According to r2SCAN+rVV10, BaPb4Se5 (#139) has an electron density-of-states effective mass of 0.98 m₀, an electron effective mass in the lightest direction of 0.19 m₀, an electron effective mass in the heaviest direction of 1.89 m₀, an energy separation to the next conduction band at the CBM of 0.17 eV, a DOS effective mass m_d* for holes of 0.63 m₀ and a hole effective mass in the lightest direction of 0.21 m₀.

According to DFT-HSE06, SrGa2P2 (#194) has a theoretical band gap E_g of 0.65 eV.

At the DFT-PBE level, Os4Rh3B4 (Fmmm) shows a calculated density of 14.58 g/cm³, a decomposition energy ΔE_d (compound minus competing phases) of 273 meV/atom, an atomisation energy per atom of 6.88 eV per atom and a density of states at the Fermi energy of 0.66 per eV per atom.

According to DD-RSH-CAM with spin-orbit coupling, CaGa2I4 (#12) has a theoretical bandgap difference (lowest direct − fundamental, DD-RSH-CAM) of 0.13 eV.

According to DFT-r2SCAN, Lu4Pt3Si (Pmn21) has a net spin moment of 0.00 μB per atom.

At the DFT-r2SCAN level, In2NbS2 (#160) (wavelength: 633, thickness: 10) shows a red–green coordinate a* of 14, a b* component in CIE L*a*b* color space of 2, a CIE 1976 a,b chroma of 14, a flat-surface solar absorptance of 38 %, a T_vis (daylight, 10 nm thick film) of 48 % and a hyperbolic window width ΔE of 0.75 eV.

According to rev-vdW-DF2, Na2ZrBr6 (#162) has a formation energy per atom of -1.51 eV per atom.

According to DFT-r2SCAN, HfPd3 (Pm-3m) has a net spin moment of 0.00 μB per atom.